Within transition-state theory on ωB97M-V//r²SCAN+rVV10, dimethylbis(methylcyclopentadienyl)hafnium adsorbed on a full inhibitor layer of bis(dimethylamino)dimethylsilane (bound by SiMe2(NMe2)2 + H* → SiC4H12N* + C2H7N; 2.1 per nm²) on amorphous SiO2 with 4.1 OH/nm² (1.45 nm² surface unit cell) (remark: not checked against measurements; one patch of a glass that a learned potential made; the slab has a lower form; with estimated vibrations) is found to have an Arrhenius parameter Ea of molecular desorption at 250 °C of 0.90 eV, a log10 of the rate coefficient for molecular desorption in s⁻¹ at 150 °C of 7.7, a log10 of the rate coefficient for molecular desorption in s⁻¹ at 250 °C of 9.7 and a log10 of the rate coefficient for molecular desorption in s⁻¹ at 350 °C of 11.1.
Methoxo(methyl)bis(methylcyclopentadienyl)hafnium adsorbed on a full inhibitor layer of butanal (bound by butanal → C4H8O*; 0.9 per nm²) on amorphous Si3N4 with 4.3 NH2 and 4.3 NH per nm² (1.16 nm² cell) was studied in transition-state theory on HSE06-D3(BJ)//r²SCAN+rVV10 (remark: not checked against measurements; one patch of a glass that a learned potential made; the slab has a lower form; with estimated vibrations), where its Arrhenius parameter Ea of molecular desorption at 250 °C equals 1.10 eV, its log10 of the rate coefficient for molecular desorption in s⁻¹ at 150 °C equals 5.7, its log10 of the rate coefficient for molecular desorption in s⁻¹ at 250 °C equals 8.2 and its log10 of the rate coefficient for molecular desorption in s⁻¹ at 350 °C equals 9.9.
Bis(cyclopentadienyl)ruthenium adsorbed on a full inhibitor layer of butanethiol (bound by BuSH → C4H9S* + ½ H2; 5.7 per nm²) on Ru(0001) (clean surface) (1.57 nm² surface unit cell) was studied in transition-state theory on rev-vdW-DF2//r²SCAN+rVV10 (remark: not checked against measurements; with estimated vibrations), where its Arrhenius parameter Ea of molecular desorption at 250 °C equals 0.41 eV, its log10 of the rate coefficient for molecular desorption in s⁻¹ at 150 °C equals 11.4, its log10 of the rate coefficient for molecular desorption in s⁻¹ at 250 °C equals 12.4 and its log10 of the rate coefficient for molecular desorption in s⁻¹ at 350 °C equals 13.0.
Within transition-state theory on optB88-vdW//r²SCAN+rVV10, HfI4 adsorbed on a full inhibitor layer of bis(dimethylamino)dimethylsilane (bound by SiMe2(NMe2)2 → SiC4H12N* + C2H6N*; 1.3 per nm²), less one molecule per cell, on W(110) (clean surface) (1.48 nm² surface unit cell) (remark: not checked against measurements; with estimated vibrations) is found to have an Arrhenius parameter Ea of molecular desorption at 250 °C of 3.73 eV, a log10 of the rate coefficient for molecular desorption in s⁻¹ at 150 °C of -25.7, a log10 of the rate coefficient for molecular desorption in s⁻¹ at 250 °C of -17.2 and a log10 of the rate coefficient for molecular desorption in s⁻¹ at 350 °C of -11.4.